Calculated properties

crystal & symmetry & system & method & result \\
\hline
CdSc2SnO6 & R3 & - & r²SCAN & frequency of the lowest Γ-point optical mode (negative values denote imaginary frequencies) 109.6 cm-1 \\
ordered Be$_2$Hf$_{0.25}$Ti$_{0.75}$ & Fmmm & - & PET-MAD-S 1.6 (machine-learned potential) & frequency of the lowest Γ-point optical mode (negative values denote imaginary frequencies) -141.8 cm-1 \\
C$_5$H$_5$BrClN & Pca2$_1$ & under an applied pressure of 2 GPa & rVV10 & frequency of the lowest Γ-point optical mode (negative values denote imaginary frequencies) 12.38 cm-1 \\
YSc$_4$AlN$_6$ & P3m1 & - & MACE-MPA-0 (machine-learned potential) & frequency of the lowest Γ-point optical mode (negative values denote imaginary frequencies) 92.51 cm-1 \\
Y$_2$ScInN$_4$ & I$\bar{4}$m2 & - & PET-MAD-S 1.6 (machine-learned potential) & frequency of the lowest Γ-point optical mode (negative values denote imaginary frequencies) 98.61 cm-1 \\
WMo$_2$O$_8$ & C2/m & - & MACE-MPA-0 (machine-learned potential) & frequency of the lowest Γ-point optical mode (negative values denote imaginary frequencies) 37.30 cm-1 \\
C3I3N3 & R-3c & - & rVV10 & frequency of the lowest Γ-point optical mode (negative values denote imaginary frequencies) 16.69 cm-1 \\
FeCo$_3$Ni$_2$ & Cmmm & - & GGA-PBEsol & frequency of the lowest Γ-point optical mode (negative values denote imaginary frequencies) 179.6 cm-1 \\
Cs$_4$Au$_2$AsSb & Amm2 & - & PET-OMat-S (machine-learned potential) & frequency of the lowest Γ-point optical mode (negative values denote imaginary frequencies) 23.69 cm-1 \\
GaAlPAs & P3m1 & +3% biaxial strain in the (0001) plane, other dimensions held & GGA-PBEsol & frequency of the lowest Γ-point optical mode (negative values denote imaginary frequencies) 80.79 cm-1 \\
Na$_2$HI & P4/mmm & - & GGA-PBEsol & frequency of the lowest Γ-point optical mode (negative values denote imaginary frequencies) -188.0 cm-1; average ε$_∞$ 3.387; onset of the high-absorption region (α ≥ 10/μm) 3.397 eV; reflectance at 589 nm 11.68 %; refractive index at a wavelength of 589 nm 2.038; optical constant k at λ = 589 nm 0.000 \\
La$_2$MgN$_3$ & Immm & - & MACE-MPA-0 (machine-learned potential) & frequency of the lowest Γ-point optical mode (negative values denote imaginary frequencies) -99.53 cm-1 \\
C20H12N4S4 & C2/c & at 1 GPa & r²SCAN+D3(BJ) & frequency of the lowest Γ-point optical mode (negative values denote imaginary frequencies) 30.89 cm-1 \\
FeMnCo$_2$Pd$_8$ & P$\bar{3}$1m & - & MACE-MPA-0 (machine-learned potential) & frequency of the lowest Γ-point optical mode (negative values denote imaginary frequencies) -34.79 cm-1 \\
RaMgPH & P3m1 & - & PET-MAD-S 1.6 (machine-learned potential) & frequency of the lowest Γ-point optical mode (negative values denote imaginary frequencies) 102.5 cm-1 \\
TiSSe & - & ultrathin sheet, uniaxial strain of +4% in the sheet plane, transverse to the shortest primitive vector & r²SCAN & frequency of the lowest Γ-point optical mode (negative values denote imaginary frequencies) 37.27 cm-1 \\